DFT results

r2SCAN predicts that Al2 Nb1 Ru1 in I-4m2 has a product of resistivity and electron mean free path in the ab plane of 26.36 10⁻¹⁶ Ω m² and a ρ × λ parallel to the c axis of 7.387 10⁻¹⁶ Ω m².
PBEsol predicts that Mo1 W2 in P-3m1 has a product of resistivity and electron mean free path in the ab plane of 7.371 10⁻¹⁶ Ω m² and a ρ × λ parallel to the c axis of 7.084 10⁻¹⁶ Ω m².
r2SCAN predicts that hexagonal close-packed titanium has a product of resistivity and electron mean free path in the ab plane of 13.05 10⁻¹⁶ Ω m² and a ρ × λ parallel to the c axis of 10.49 10⁻¹⁶ Ω m².
r2SCAN predicts that Mo3 Ta1 in P4/mmm has a product of resistivity and electron mean free path in the ab plane of 7.898 10⁻¹⁶ Ω m² and a ρ × λ parallel to the c axis of 7.749 10⁻¹⁶ Ω m².
PBE predicts that TaN (tantalum mononitride) in P63/mmc has a product of resistivity and electron mean free path in the ab plane of 15.10 10⁻¹⁶ Ω m² and a ρ × λ parallel to the c axis of 16.23 10⁻¹⁶ Ω m².
r2SCAN predicts that fcc gold (+2% biaxial strain in the (001) plane, other dimensions held) has a product of resistivity and electron mean free path in the ab plane of 8.727 10⁻¹⁶ Ω m², a ρ × λ parallel to the c axis of 8.764 10⁻¹⁶ Ω m², a strain-induced change in total energy of 12.30 meV/atom and a mean in-plane stress (negative in compression) of 5.347 GPa.
PBEsol predicts that C1 Hf2 N1 in P-3m1 has a product of resistivity and electron mean free path in the ab plane of 21.55 10⁻¹⁶ Ω m² and a ρ × λ parallel to the c axis of 8.038 10⁻¹⁶ Ω m².
LDA predicts that hcp lutetium has a product of resistivity and electron mean free path in the ab plane of 13.22 10⁻¹⁶ Ω m² and a ρ × λ parallel to the c axis of 5.870 10⁻¹⁶ Ω m².